1. attack of H<sub>2</sub>O<sub>2</sub> on the oxidized germanium nitride surface model Ge(OH)<sub>3</sub>-NHGe(OH)<sub>3</sub> in water that cleaves Ge–N and leaves O–O intact, 3 further explicit waters, etchant at 1 mol/L, associative path: r2SCAN-D4/SMD//B3LYP-D4 (remark: this method missed its lab check) Gibbs energy barrier at 25 °C (largest rise from the reactants or any minimum reached first) 33.3 kJ/mol, log10 of the Eyring rate per bond in s⁻¹ (25 °C, 1 mol/L of etchant) 7.0
2. aqueous cleavage of the Si-O bond of Si(OH)-O at a corner of the cube Si8O12, whose other corners bear H (a cluster model of SiO2) by F⁻, 3 further explicit waters, etchant at 1 mol/L, associative path: LC-ωPBE-D3(BJ)/SMD//B3LYP-D4 (remark: this method missed its lab check) Gibbs energy of the reactant complex relative to the separated reactants (25 °C) 6.6 kJ/mol, Gibbs energy of the first transition state relative to the separated reactants (Si-F forms, 25 °C) 117.9 kJ/mol, Gibbs energy of the intermediate relative to the separated reactants (adduct, 25 °C) 7.2 kJ/mol, Gibbs energy of the second transition state relative to the separated reactants (Si-O breaks, 25 °C) 73.4 kJ/mol, Gibbs energy of the product complex relative to the separated reactants (25 °C) 30.4 kJ/mol
3. In-Ga-Zn oxide (amorphous, 3:2:1 metal atomic ratio), In atom (with a share of the trapped electrons; neighbours O at 2.13, 2.20, 2.22, 2.28 and 2.59 Å; nearest metal In at 2.87 Å; 2.07 Å from the defect) at an O vacancy (charge 0; the missing O was bonded to 2 In and 2 Ga; nearest metals In at 2.1 Å, In at 2.1 Å, Ga at 2.1 Å, Ga at 2.4 Å and In at 3.5 Å): DFT-r2SCAN (remark: a learned potential made the glass) gain of s electrons in the atom's sphere (relative to the same atom without the defect) 0.11
4. Pt(CH<sub>2</sub>)(CH<sub>3</sub>)(CO)<sub>2</sub>* → Pt(CH<sub>3</sub>)(CO)<sub>2</sub>* + CH<sub>2</sub>* reaction on silicon-terminated PtSi(011) (axes b < a < c): RPBE//rev-vdW-DF2 (remark: this method puts whole depositions too far uphill) reaction energy (each species adsorbed separately) 0.23 eV
5. CF<sub>2</sub> adsorbed on fluorinated anatase TiO<sub>2</sub>(101), with 5.2 terminal F and 5.2 bridging F per nm², coverage 0.86 per nm², reacted: CF3 (with F from the surface, on Ti): ωB97M-V//r2SCAN+rVV10 (remark: not checked against measurements; other products may be lower) reactive adsorption energy from the gas (negative if exothermic) -0.47 eV
6. SrAg<sub>2</sub> in No. 74, r2SCAN structure, axes a < b < c: LAK + Boltzmann transport with a constant mean free path (remark: the same calculation in r2SCAN missed its lab check) ordinary weak-field Hall coefficient at 295 K (negative if electron-like) (field along a) -4.63 ×10⁻¹⁰ m³/C, ordinary weak-field Hall coefficient at 295 K (negative if electron-like) (field along b) -4.14 ×10⁻¹⁰ m³/C, ordinary weak-field Hall coefficient at 295 K (negative if electron-like) (field along c) -2.37 ×10⁻¹⁰ m³/C, ordinary weak-field Hall coefficient at 295 K (negative if electron-like) (averaged over directions) -3.71 ×10⁻¹⁰ m³/C
7. gaseous ScI2(OH), name: hydroxodiiodoscandium: ωB97M-V without VV10//ωB97X-D3(BJ) (remark: not checked against measurements) mean static electronic polarizability 16.4 Å³
8. LaF<sub>3</sub>(0001) slab, reaction La* + 3 F* + 2 H2(g) → La vacancy + LaH2F(g) + 2 HF(g) at a top La atom (originally bonded to 9 F), 1.33 nm² cell: HSE06-D3(BJ)//r2SCAN+rVV10 (remark: r2SCAN+rVV10 missed its lab check on which materials etch) overall reaction energy per atom removed 10.58 eV
9. Si3Ge (P-4m2) with Te on 12.5% of the Ge sites (1.5×10²¹ cm⁻³), ordered alloy, periodic array of neutral dopants, at the undoped r2SCAN lattice, no spin-orbit coupling: TASK on r2SCAN geometries (remark: not checked against measurements) Fermi level above the conduction band edge (undoped host with as many electrons in rigid bands) 0.806 eV, density of states at the Fermi level (undoped host with as many electrons in rigid bands) 9.1e+21 per eV per cm³
10. gaseous RhFCl2⁺, quartet, cation of: dichlorofluororhodium: ωB97X-D3(BJ) (remark: a ground state's spin is unsure) Hirshfeld charge on the Rh atom 0.81 e, Hirshfeld charge on the F atom -0.15 e, least positive Hirshfeld charge on one Cl atom 0.12 e, most positive Hirshfeld charge on one Cl atom 0.21 e, Hirshfeld spin population on the Rh atom 1.74, Hirshfeld spin population on the F atom 0.28
11. isolated slab with 8 metal-atom layers built from bulk P42/nmc Hf<sub>0.5</sub>Zr<sub>0.5</sub>O<sub>2</sub> in the (100) orientation, indexed on a 3.6 × 3.6 × 5.2 Å cell, Hf and Zr in alternate planes, at -1.5% biaxial strain, bare: one-shot HSE06 on r2SCAN+rVV10 orbitals and geometries (remark: not checked against measurements; the film left that phase as it relaxed, and what it became depends on the search; the k-mesh can miss a band edge) ionisation energy (mean of both faces) 6.61 eV, electron affinity (mean of both faces) 1.52 eV, computed band gap (counting any surface states) 5.09 eV
12. adsorbed H<sub>2</sub>S on the hydroxylated (-111) surface of monoclinic HfO<sub>2</sub>, with 2.3 terminal and 2.3 bridging OH groups per nm², coverage 0.76 per nm², intact: rev-vdW-DF2//r2SCAN+rVV10 (remark: not checked against measurements) adsorption energy (negative if bound) -0.83 eV
13. α-AlF<sub>3</sub>(01-12) decorated with a single added AlF<sub>3</sub> unit, ligand transfer F* + Sn(acac)2 → acac* + SnF(acac), which hands acac to the added Al atom (originally bonded to 5 F), 1.92 nm² cell: rev-vdW-DF2//r2SCAN+rVV10 (remark: not checked against measurements) adsorption energy before reaction (negative if bound) -0.51 eV, reaction energy (from the separated reactants to the adsorbed products, before desorption) -1.93 eV, reaction energy (from the separated reactants to the separated products, in the surface's lowest form found) -0.89 eV
14. gaseous SnFI2, name: fluorodiiodotin: ωB97M-V//ωB97X-D3(BJ) (remark: not checked against measurements; probably a little low, as the bonds to iodine come out too short) vertical electron affinity 3.22 eV, anion vertical detachment energy 4.15 eV
15. cubic indium sesquioxide, substitutional Mn on the In site, charge +1, spin 3/2, on the In site with 6 O at a mean 2.18 Å, about S6 symmetry, nucleus: In with 6 O at 2.12 to 2.28 Å, 3.31 Å from the atom with the most spin, mean of 6 alike: DD-PBE0 on HSE06 geometries (remark: the isotropic part lacks core polarization) isotropic ¹¹⁵In hyperfine coupling a 31.9 MHz, axial ¹¹⁵In hyperfine coupling b (A∥ = a + 2b) 1.53 MHz
16. amorphous InGaZnO4 of low density (5.53 g/cm³), In atom (bonded to 6 O; 2.95 Å from the defect) at an O vacancy holding two H (charge +2; as one H on metal and a hydroxyl; the missing O was bonded to 3 In and 1 Ga; nearest metals Ga at 1.9 Å, In at 2.3 Å, In at 2.4 Å, In at 2.6 Å and In at 3.5 Å): DFT-r2SCAN (remark: not checked against measurements; a learned potential made the glass; includes a lasting rearrangement of the glass; without the cell's charged background, about 0.2 eV higher per unit of positive charge; with the core hole its sign may differ) initial-state In 1s binding-energy shift (relative to its element's mean in the defect-free film) -0.11 eV, initial-state In 1s binding-energy shift (relative to the same atom without the defect) 0.14 eV
17. two-atom system of uncharged In and Hg in free space, lowest electronic state found, relative to the separate atoms: scalar-relativistic ωB97M-V (remark: not checked against measurements) interaction energy (2.6 Å apart) 0.091 eV, interaction energy (2.8 Å apart) -0.118 eV
18. clean W(110) surface, bis(tert-butylimido)bis(dimethylamido)molybdenum adsorbed on a full inhibitor layer of bis(dimethylamino)dimethylsilane (bound by SiMe2(NMe2)2 → SiC4H12N* + C2H6N*; 1.3 per nm²), less one molecule per cell,, 1.48 nm² cell: optB88-vdW//r2SCAN+rVV10 (remark: not checked against measurements) molecular adsorption energy (negative if bound) -1.25 eV
19. one Cs atom on free-standing graphene with a single C vacancy, where it lands: r2SCAN+rVV10 (remark: this method missed its lab check) distance from the sheet's mid-plane 2.78 Å
20. Ge–Cl bond-breaking reaction of Ge(OH)<sub>3</sub>-Cl with HF in water, 3 further explicit waters, etchant at 1 mol/L, associative path: ωB97M-V/SMD//B3LYP-D4 (remark: this method missed its lab check) Gibbs energy of the reactant complex relative to the separated reactants (25 °C) 18.7 kJ/mol, Gibbs energy of the first transition state relative to the separated reactants (Ge-F forms and H transfer, 25 °C) 32.8 kJ/mol, Gibbs energy of the first intermediate relative to the separated reactants (adduct, 25 °C) 9.1 kJ/mol, Gibbs energy of the second transition state relative to the separated reactants (H transfer, 25 °C) 12.3 kJ/mol, Gibbs energy of the second intermediate relative to the separated reactants (adduct, 25 °C) 5.3 kJ/mol, Gibbs energy of the product complex relative to the separated reactants (25 °C) 17.8 kJ/mol
21. methylated amorphous SiO2 (a model of SiOCH), with 2.8 Si-CH3 and 1.4 OH per nm², full inhibitor layer of 1,3-dimethylimidazol-2-ylidene (bound by IMe + H* → C5H9N2*), 1.45 nm² cell, 0.7 molecules per nm²: r2SCAN+rVV10 (remark: one more molecule would fit; one patch of a glass that a learned potential made; the slab may have a lower form; this layer may not form) mean Bader charge of a molecule's largest adsorbed fragment 0.92 e, change in the cell's dipole moment from the uninhibited surface (positive if its positive end points outward) 0.58 e Å
22. hydroxyl-terminated beta-Ga<sub>2</sub>O<sub>3</sub>(010) with 5.8 terminal and 5.8 bridged OH per nm², band of the bend of OH bonded to two Ga (mixed with the bend of OH bonded to Ga; the 5th highest in wavenumber of 6 such; 5 modes per cell), 1.4 nm² cell: r2SCAN+rVV10 (remark: noisy force constants) share of the named motion in the band 67 %
23. cleavage of the W(CO)<sub>5</sub>–NH<sub>3</sub> bond in gas-phase W(CO)<sub>5</sub>(NH<sub>3</sub>): r2SCAN-D4//ωB97X-D3(BJ) (remark: not checked against measurements) bond dissociation energy at 0 K 1.45 eV
24. the reaction Rh(EtCp)(cod)* + O* → Rh(cyclo[CCH2CH2CHCHCH2CH2CH])(EtCp)* + OH* on Rh(211), cod: 1,5-cyclooctadiene: rev-vdW-DF2 (remark: the barrier may be far too high, as the path may not begin at the reactant's lowest pose) C-H distance in the transition state (breaking bond) 1.30 Å, H-O distance in the transition state (forming bond) 1.34 Å, magnitude of the transition state's imaginary frequency (rigid slab) 1246 cm-1, net Bader charge on the adsorbate in the transition state -0.82 e, zero-point correction to the forward barrier -0.18 eV
25. perovskite-type SrTiO<sub>3</sub> in which cerium replaces 1 of the titanium atoms in 4 formula units, stress-free, space group P1, pseudocubic axes a ≤ b ≤ c: PBEsol on r2SCAN+rVV10 geometries (remark: not checked against measurements) mean Born effective charge of Ti along a 6.34 e, mean Born effective charge of Ti along b 6.33 e, mean Born effective charge of Ti along c 5.55 e, mean Born effective charge of O along a -2.91 e, mean Born effective charge of O along b -2.90 e, mean Born effective charge of O along c -2.73 e
26. 3C-carborundum, substitutional Er on the C site, charge +3, Er relaxed off the site, like an interstitial beside a vacancy, no free-carrier scattering: r2SCAN + T-matrix and Boltzmann transport (remark: this method missed its lab check on dopants that give free carriers; the defect's scattering is probably a little low; may not be converged in the phonon mesh) threshold defect concentration (lowering the lattice thermal conductivity at 300 K by 10%) 1.4e+18 cm⁻³, threshold defect concentration (lowering the lattice thermal conductivity at 300 K by 50%) 2.1e+19 cm⁻³
27. 2H-WS<sub>2</sub>:Nb (P63/mmc, [Nb] = 5.7×10²⁰ cm⁻³, 3.12% of W sites), bulk layered crystal, periodic array of neutral dopants, at the undoped r2SCAN+rVV10 lattice, no spin-orbit coupling: HSE06 on r2SCAN+rVV10 geometries (remark: this method missed its lab check) optical effective mass of the holes 0.701 m_e, unscreened plasma energy 1.06 eV
28. aqueous cleavage of the Si-N bond of Si(NH2)2-NH in the ring Si(NH2)2NH(SiH2NH) (a cluster model of silicon nitride) by F⁻, 3 further explicit waters, etchant at 1 mol/L, associative path: LC-ωPBE-D3(BJ)/SMD//B3LYP-D4 (remark: this method missed its lab check) Gibbs energy of the reactant complex relative to the separated reactants (25 °C) 35.6 kJ/mol, Gibbs energy of the first transition state relative to the separated reactants (Si-F forms, 25 °C) 60.2 kJ/mol, Gibbs energy of the first intermediate relative to the separated reactants (adduct, 25 °C) 26.6 kJ/mol, Gibbs energy of the second transition state relative to the separated reactants (H transfer, 25 °C) 34.3 kJ/mol, Gibbs energy of the second intermediate relative to the separated reactants (adduct, 25 °C) 27.5 kJ/mol, Gibbs energy of the product complex relative to the separated reactants (25 °C) -50.6 kJ/mol
29. hydrogenated amorphous silicon carbide (SiC:H) with 42% H (modelled as Si40C44H60), one Ne atom, at one cell's lowest site, centred 2.37 Å from the nearest atom of the undisturbed glass, closest contact Ne to H 2.42 Å: r2SCAN+rVV10 (remark: not checked against measurements; the glass is a bond-switching model) solution energy (from the free gas, negative if bound) -0.13 eV, zero-point correction to the solution energy 0.02 eV
30. a-SiOCN (11 at.% H, Si<sub>40</sub>O<sub>40</sub>N<sub>18</sub>C<sub>10</sub>H<sub>14</sub> supercell), reaction Si-N + H2 → Si-H + H-N of one molecule with one Si-N bond, at one 1.74 Å bond picked for a low transition state, with the attacked Si bonded to 1 O, 1 N and 2 C, and the leaving N to 1 H and 2 Si at angles of 113° and 121° to the bond: PBE0-D3(BJ) on r2SCAN+rVV10 geometries (remark: the same calculation in r2SCAN+rVV10 missed its lab check on reaction energies; the glass is a bond-switching model) reaction energy (from the free gas and the empty glass, negative if favourable) 0.65 eV
31. reaction Al(iPr-amd)Cl* → AlCl* + iPr-amd* on Al-terminated θ-CuAl2(001), iPr-amd: N,N'-diisopropylacetamidinate: rev-vdW-DF2 (remark: this method missed its lab check) activation barrier from the adsorbed reactant 0.83 eV
32. CsCl-type MgRh in Pm-3m: LAK (remark: not checked against measurements) ballistic conductance per area (across the (001) plane) 0.960 ×10¹⁵ S/m², ballistic conductance per area (across the (110) plane) 0.966 ×10¹⁵ S/m², ballistic conductance per area (across the (111) plane) 0.998 ×10¹⁵ S/m², ballistic conductance per area (mean over all planes) 0.971 ×10¹⁵ S/m²